{"formula": "Pd2Al3", "sg": "P-3m1", "case": "D513, (10-11) plane sheared toward [-12-10], other stresses relaxed", "xc": "DFT-r2SCAN", "remark": "the indices depend on the axes' setting, which may be turned 180° about c from the usual one", "lowest Christoffel eigenvalue ρv² over all propagation directions at 14% shear strain [GPa]": 24.4, "lowest Christoffel eigenvalue ρv² over all propagation directions at 21% shear strain [GPa]": 9.6}
{"formula": "PtAl2", "sg": "Fm-3m", "case": "cubic fluorite phase, isotropic in-plane tensile strain in (110), stress-free along the normal", "xc": "DFT-r2SCAN", "effective elastic constant of the slowest sound wave at a biaxial strain of 3% [GPa]": 13.6}
{"formula": "CoAl", "sg": "Pm-3m", "case": "stretched along [100], otherwise unconstrained", "xc": "DFT-r2SCAN", "remark": "run without spin, though a magnetic state lies lower at the highest stress", "smallest Christoffel matrix eigenvalue ρv² over all directions at 22.5% tensile strain [GPa]": 29.0, "smallest Christoffel matrix eigenvalue ρv² over all directions at 25% tensile strain [GPa]": 36.2}
{"formula": "InAs", "sg": "F-43m", "case": "isotropic in-plane tensile strain, (111) orientation, out-of-plane lattice spacing optimized", "xc": "DFT-r2SCAN", "effective elastic constant of the slowest sound wave at a biaxial strain of 16% [GPa]": 8.0}
{"formula": "Ru", "sg": "Fm-3m", "case": "fully relaxed (110)[1-10] shear deformation", "xc": "DFT-r2SCAN", "lowest Christoffel eigenvalue ρv² over all propagation directions at 7% shear strain [GPa]": 132.9, "lowest Christoffel eigenvalue ρv² over all propagation directions at 10.5% shear strain [GPa]": 133.1}
{"formula": "RhAl", "sg": "Pm-3m", "case": "fully relaxed (110)[001] shear deformation", "xc": "DFT-r2SCAN", "lowest Christoffel eigenvalue ρv² over all propagation directions at 14% shear strain [GPa]": 57.7}
{"formula": "SrF2", "sg": "Fm-3m", "case": "fluorite, sheared on the (001) plane in the [110] direction, all other stresses relaxed to zero", "xc": "DFT-r2SCAN", "lowest Christoffel eigenvalue ρv² over all propagation directions at 14% shear strain [GPa]": 25.1, "lowest Christoffel eigenvalue ρv² over all propagation directions at 21% shear strain [GPa]": 14.7}
{"formula": "TaAl3", "sg": "I4/mmm", "case": "D0₂₂, shear on (001) in the [010] direction under P = 8 GPa, remaining stresses relaxed, stress and strain relative to the hydrostatic reference", "xc": "DFT-r2SCAN", "remark": "past the first instability in r2SCAN", "lowest Christoffel eigenvalue ρv² over all propagation directions at 24.5% shear strain [GPa]": 12.2}
{"formula": "Si3N4", "sg": "P31c", "case": "α-Si3N4-type, tension along [0001] under uniaxial stress", "xc": "DFT-r2SCAN", "smallest Christoffel matrix eigenvalue ρv² over all directions at 22.5% tensile strain [GPa]": 54.2}
{"formula": "NiAl", "sg": "Pm-3m", "case": "(110)[001] shear at a constant hydrostatic pressure of 4 GPa, other stress components relaxed, stress and strain relative to the hydrostatic state", "xc": "DFT-r2SCAN", "remark": "past the first instability in r2SCAN", "lowest Christoffel eigenvalue ρv² over all propagation directions at 21% shear strain [GPa]": -5.5}